Simulation summary

According to r2SCAN+rVV10, adsorbed N2O on fluorinated bixbyite-phase In2O3(111) with a bridging F density of 3.4 nm⁻² (coverage 0.56 per nm², intact) has a shortest bond from adsorbate O to surface In of 2.54 Å, a largest change in nitrogen-oxygen bond length on adsorption of 0.013 Å and a largest adsorption-induced change in N-N bond length of -0.007 Å.